First-principles data

compound & system & method & remark & result \\
\hline
bare Ru(0001) surface & reaction SiH(NMe2)3 → Si(NMe2)3* + H* (SiH(NMe2)3 = tris(dimethylamino)silane), A = 1.01 nm² per cell & rev-vdW-DF2//r²SCAN+rVV10 & not checked against measurements & ΔEr for forming the adsorbed products from the non-interacting reactants -3.20 eV \\
splitting of surface-bound CH3C(CH2)(CH3)N into surface-bound CH3C(CH2)CH3 and one nitrogen adatom on the (001) face of beta-Mo2N terminated by molybdenum and nitrogen & - & rev-vdW-DF2 & not checked against measurements & ΔEr (each adsorbed species calculated separately) -0.37 eV \\